| formula | space group | system | method | remark | highest zone-center phonon [cm⁻¹] |
|---|---|---|---|---|---|
| ordered Ga0.75Al0.25N | No. 215 | +1.6% biaxial strain in the (001) plane | PBEsol | without LO-TO splitting | 682 |
| PbSi4C | No. 44 | -3.6% uniaxial strain along [010], other dimensions held | r2SCAN | doubtful: the k-mesh, or the interpolation on it, may be too coarse; without LO-TO splitting | 627 |